Computed values

DFT-PBEsol gives antipolar orthorhombic (Pbca) Hf0.5Zr0.5O2 with Al on 3.12% of the cation sites, Ga on 3.12% of the cation sites and compensating vacancies on 1.56% of the O sites (stress-free, one quasi-random Hf15Zr15AlGaO63 cell) (remark: not checked against measurements) an energy relative to the polar Pca21 phase of -3.3 meV per formula unit.
DFT-r2SCAN predicts that Mg solute in CoSi2 (Fm-3m) (Δμi ≤ 0 and vacancy E_f ≥ 0 as the only bounds on the rich limits, no limits from other compounds) (remark: not checked against measurements) has an equilibrium activation energy of diffusion as an interstitial, from its most stable site (Co-rich) of 3.01 eV and an equilibrium activation energy of diffusion as an interstitial, from its most stable site (Si-rich) of 2.60 eV.
PBEsol ΔSCF on r2SCAN+rVV10 geometries gives an S atom (in CH3OS; bonded to O and C, and to 2 Mo of the surface) of reacted MeSO3H (split into CH3OS (on Mo), O (on Mo) and OH (on Mo)) on bare Mo(110) (coverage 0.89 per nm²) (remark: its lab check passed, but had no case like this; other products may be lower) a core-level S 2p3/2 binding energy (from the Fermi level, calibrated to one measured line) of 164.37 eV.
PBEsol + Landauer transport predicts that the W/TaN/W trilayer of bcc W(110) and Ta-terminated rock-salt TaN(111), 7 atomic planes thick (stack listed bottom to top, 6:5:6 surface unit cells, maximum strain 1.3%, twist between close-packed rows of successive crystals 19° then 19°) (remark: the same calculation in r2SCAN missed its lab check on sharp joins of pure metals; an idealized interface) has a specific resistance of 2.70 fΩ m², a mean electron reflection probability of 71.0 % and a Landauer conductance per area of 0.2631 ×10¹⁵ S/m².
rev-vdW-DF2 gives N-site CH3 substitutional in a freestanding hexagonal BN sheet (remark: the same atoms are lower as another defect; the conduction band edge is a weakly bound state; such values missed their lab check) a transition level below conduction band (+2/0) of 5.83 eV and a transition level below conduction band (0/-2) of -0.57 eV.
RPBE predicts that pseudomorphic 2 ML Ag/W(110) (remark: the added element's arrangement is assumed) has a work function of 4.1 eV.
rev-vdW-DF2//r2SCAN+rVV10 predicts that the reaction EtOH → OEt* + H* (by O-H scission, opening one of the surface's Si-N bonds; EtOH = ethanol) on β-Si3N4(0001) with 6.0 OH/nm² and 6.0 NH/nm² (slab cell with a surface area of 1.50 nm²) (remark: r2SCAN+rVV10 missed its lab check on barriers; the slab has a lower form) has an activation barrier (from the adsorbed state) of 2.25 eV and a transition-state energy (relative to the separated reactants) of 1.52 eV.
a collision-limit estimate on ωB97M-V//PBE0-D3(BJ) with Lindemann falloff gives the gas-phase reaction Hhfac → hfac + H (Hhfac: hexafluoroacetylacetone (enol), hfac: hexafluoroacetylacetonate) (remark: not checked against measurements) a log10 of an upper bound on the rate constant in s⁻¹ (300 °C, in 100 Pa of N2) of -20.4.
r2SCAN+rVV10 gives the reaction O-H* + Ru(tmm)(CO)3 → O-Ru(CO)3(tmm·H)* (Ru(tmm)(CO)3 = tricarbonyl(trimethylenemethane)ruthenium) at a full inhibitor layer of acetic acid (bound by AcOH + OH* → C2H3O2* + H2O; 5.7 per nm²), less one molecule per cell, on wurtzite CoO(0001) with 5.7 bridging OH per nm² (a model of cobalt's native oxide) (1.40 nm² cell) (remark: an unconfirmed saddle) a reacting H-C distance at the transition state of 2.13 Å, a reacting Ru-O distance at the transition state of 2.60 Å, a reacting O-H distance at the transition state of 0.97 Å and a reacting Ru-C distance at the transition state of 3.12 Å.
B3LYP-D4/C-PCM predicts that intermediate 1 for Si-N scission in Si(OH)3-NH2 (Si3N4 cluster model) by aqueous OH⁻ (4 further explicit waters, etchant at 1 mol/L, associative path; at this point: adduct) has a Si-N distance (bond to the leaving group) of 1.755 Å.
PBEsol ΔSCF on r2SCAN+rVV10 geometries gives a surface Al atom (bonded to 3 O, and to N of the adsorbate; 0.3 Å above the adsorbate-free surface's top heavy atom) beside the adsorbed product of the step SiMe2(NMe2)2 → SiMe2(NMe2)* + NMe2* on bare α-Al2O3(0001) (coverage 0.73 per nm²) (remark: its lab check passed, but had no case like this; the product may have lower forms) a core-level Al 2p3/2 binding-energy shift (relative to the substrate's own line) of -0.38 eV.
one-shot HSE06 on r2SCAN+rVV10 orbitals and geometries gives a freestanding (100)-oriented film of rocksalt ZnO (Fm-3m, 6 cation layers thick) (no adsorbates) (remark: this method missed its lab check; the k-mesh can miss a band edge) an ionisation energy (from the bulk band edge, mean of both faces) of 6.31 eV.